- Ir (Fm-3m), cleavage through a sheet of Ni on Ir sites in the (111) plane, 3.91 Ni per nm² or 1 per 4 primitive cells of the plane, neutral cell, cut between atomic planes 2.22 Å apart: r2SCAN+rVV10 on r2SCAN geometries (remark: not checked against measurements; r2SCAN probably overstates the clean faces' magnetism) change in unrelaxed cleavage energy per Ni atom with respect to the pristine crystal 0.00 eV, σ_max of the rigid traction–separation curve (estimated at the r²SCAN peak position) 44.0 GPa, relative change in cohesive strength vs. the pure crystal (estimated at the r2SCAN peak-stress separation) -2.3 %